Computed values

Within LAK on r²SCAN geometries, an O atom (bonded to 2 In, 1 Ga and 1 Zn; to 1 In, 1 Ga and 2 Zn without the defect; 2.43 Å from the defect) at an O vacancy (charge +2; the missing O was bonded to 2 In and 1 Zn; nearest metals In at 2.0 Å, In at 2.1 Å, Zn at 2.3 Å, Ga at 3.1 Å and Zn at 3.2 Å) in a-InGaZnO₄ (low density, 5.24 g/cc) (remark: such values missed their lab check; a learned potential made the glass; includes a lasting rearrangement of the glass) is found to have a C_Q (e²qQ/h) of ¹⁷O of -3.38 MHz.
An O atom (bonded to 2 In and 1 Ga at 1.88 to 2.13 Å) in amorphous multicomponent oxide with In, Ga and Zn cations in a mole ratio of 3:1:2 (pristine structure from quench run 7) was studied in HSE06 on r²SCAN geometries (remark: such values missed their lab check; a learned potential made the glass), where its C_Q (e²qQ/h) of ¹⁷O equals 3.56 MHz.
An O atom (bonded to 4 In; 3.19 Å from the defect) at an O vacancy (charge 0; the missing O was bonded to 3 In; nearest metals In at 1.5 Å, In at 1.8 Å, In at 3.0 Å, In at 3.6 Å and In at 3.7 Å) in amorphous In2O3 was studied in LAK on r²SCAN geometries (remark: such values missed their lab check; a learned potential made the glass), where its C_Q (e²qQ/h) of ¹⁷O equals 1.11 MHz.
Within LAK on r²SCAN geometries, an O atom (bonded to 1 Ga and 3 Zn; 3.00 Å from the defect) at interstitial H (charge -1; as H on metal; nearest metals Zn at 1.6 Å, Zn at 1.7 Å, Zn at 2.7 Å, Zn at 3.0 Å and Zn at 3.0 Å) in amorphous multicomponent oxide with In, Ga and Zn cations in a mole ratio of 1:3:6 (remark: such values missed their lab check; a learned potential made the glass; usually not the lowest form at this charge; the sign means little, as η is near 1) is found to have a C_Q (e²qQ/h) of ¹⁷O of 1.59 MHz.
Within r²SCAN, an O atom (bonded to 1 In and 3 Zn; 3.14 Å from the defect) at interstitial H (charge +1; as a hydroxyl; nearest metals In at 2.6 Å, In at 2.8 Å, Ga at 2.8 Å, In at 2.9 Å and Ga at 3.1 Å) in amorphous multicomponent oxide with In, Ga and Zn cations in a mole ratio of 2:1:1 (remark: such values missed their lab check; a learned potential made the glass) is found to have a C_Q (e²qQ/h) of ¹⁷O of -3.31 MHz and an electric field gradient asymmetry parameter of 0.81.
An O atom (of a hydroxyl; neighbours Ga at 1.97 Å (which has 5 O), Ga at 2.03 Å (5 O); H at 0.976 Å; 0.98 Å from the defect) at interstitial H (charge +1; as a hydroxyl; nearest metals Ga at 2.5 Å, Ga at 2.5 Å, Ga at 2.7 Å, Ga at 2.7 Å and Ga at 2.8 Å) in amorphous multicomponent oxide with In, Ga and Zn cations in a mole ratio of 1:4:1 was studied in r²SCAN (remark: such values missed their lab check; a learned potential made the glass), where its C_Q (e²qQ/h) of ¹⁷O equals -5.98 MHz and its electric field gradient asymmetry parameter equals 0.50.
Within r²SCAN with semicore states, an O atom (bonded to 3 In at 2.07 to 2.10 Å) in amorphous In-Ga-Zn oxide (In:Ga:Zn = 2:2:1) (defect-free, quenched sample 4) (remark: such values missed their lab check; a learned potential made the glass) is found to have a C_Q (e²qQ/h) of ¹⁷O of 3.46 MHz.
Within r²SCAN, an O atom (bonded to 2 Ga and 1 Zn at 1.87 to 1.88 Å) in amorphous gallium zinc oxide with an atomic Ga:Zn ratio of 5:1 (pristine structure from quench run 2) (remark: such values missed their lab check; a learned potential made the glass) is found to have a C_Q (e²qQ/h) of ¹⁷O of 5.41 MHz and an electric field gradient asymmetry parameter of 0.31.
An O atom (bonded to 3 In; 3.04 Å from the defect) at an O vacancy (charge 0; the missing O was bonded to 4 In; nearest metals In at 2.0 Å, In at 2.0 Å, In at 2.5 Å, In at 3.0 Å and Zn at 3.4 Å) in amorphous multicomponent oxide with In, Ga and Zn cations in a mole ratio of 10:1:1 was studied in LAK on r²SCAN geometries (remark: such values missed their lab check; a learned potential made the glass; it may ionize in a larger cell), where its C_Q (e²qQ/h) of ¹⁷O equals 3.68 MHz.
Within r²SCAN, an O atom (bonded to 3 In and 1 Zn; 3.30 Å from the defect) at interstitial H (charge +1; as a hydroxyl; nearest metals In at 2.5 Å, In at 2.7 Å, In at 2.7 Å, Zn at 2.8 Å and Zn at 2.9 Å) in amorphous In-Zn oxide (In:Zn = 1:1) (remark: such values missed their lab check; a learned potential made the glass; includes a lasting rearrangement of the glass) is found to have a C_Q (e²qQ/h) of ¹⁷O of -2.13 MHz and an electric field gradient asymmetry parameter of 0.84.
Within LAK on r²SCAN geometries, an O atom (bonded to 1 In, 1 Ga and 1 Zn; 3.26 Å from the defect) at an O vacancy holding one H (charge +1; as H on metal; the missing O was bonded to 2 In, 1 Ga and 1 Zn; nearest metals Zn at 1.9 Å, In at 2.2 Å, Ga at 2.4 Å, In at 2.6 Å and Zn at 3.1 Å) in amorphous In-Ga-Zn oxide (In:Ga:Zn = 2:1:2) (remark: such values missed their lab check; a learned potential made the glass) is found to have a C_Q (e²qQ/h) of ¹⁷O of 3.09 MHz.
Within r²SCAN with semicore states, an O atom (bonded to 3 Ga at 1.88 to 1.93 Å) in amorphous multicomponent oxide with In, Ga and Zn cations in a mole ratio of 3:2:1 (pristine structure from quench run 1) (remark: such values missed their lab check; a learned potential made the glass) is found to have a C_Q (e²qQ/h) of ¹⁷O of 5.42 MHz.
Within HSE06 on r²SCAN geometries, an O atom (of a hydroxyl; neighbours Zn at 2.04 Å (which has 5 O), In at 2.13 Å (6 O), In at 2.47 Å (4 O); H at 0.985 Å; 0.98 Å from the defect) at interstitial H (charge -1; as a hydroxyl; nearest metals Zn at 2.4 Å, In at 2.5 Å, In at 2.6 Å, In at 2.9 Å and In at 3.1 Å) in amorphous multicomponent oxide with In, Ga and Zn cations in a mole ratio of 5:1:3 (remark: such values missed their lab check; a learned potential made the glass; it may ionize in a larger cell; metals trap two of the electrons, and in HSE06 such forms are almost never as stable as charge +1; includes a lasting rearrangement of the glass) is found to have a C_Q (e²qQ/h) of ¹⁷O of -4.69 MHz and an electric field gradient asymmetry parameter of 0.47.
An O atom (bonded to 3 Ga; 3.78 Å from the defect) at interstitial H (charge -1; as H on metal; nearest metals Ga at 1.6 Å, Ga at 2.8 Å, Ga at 2.9 Å, Ga at 3.0 Å and Ga at 3.2 Å) in glassy Ga₂O₃ was studied in LAK on r²SCAN geometries (remark: such values missed their lab check; a learned potential made the glass; usually not the lowest form at this charge), where its C_Q (e²qQ/h) of ¹⁷O equals 6.91 MHz.
An O atom (bonded to 2 Ga and 1 Zn; 2.75 Å from the defect) at an O vacancy holding one H (charge -1; as H on metal; the missing O was bonded to 1 In, 1 Ga and 2 Zn; nearest metals Ga at 1.5 Å, Zn at 1.9 Å, Zn at 2.6 Å, In at 2.7 Å and Ga at 3.6 Å) in amorphous multicomponent oxide with In, Ga and Zn cations in a mole ratio of 1:3:2 was studied in HSE06 on r²SCAN geometries (remark: such values missed their lab check; a learned potential made the glass; it may ionize in a larger cell; metals trap two of the electrons, and in HSE06 such forms are almost never as stable as charge +1; the sign means little, as η is near 1), where its C_Q (e²qQ/h) of ¹⁷O equals 4.54 MHz.
Within r²SCAN with semicore states, an O atom (bonded to 2 In and 2 Zn at 2.00 to 2.26 Å) in amorphous In-Zn oxide (In:Zn = 1:2) (defect-free, quenched sample 2) (remark: such values missed their lab check; a learned potential made the glass) is found to have a C_Q (e²qQ/h) of ¹⁷O of 2.85 MHz.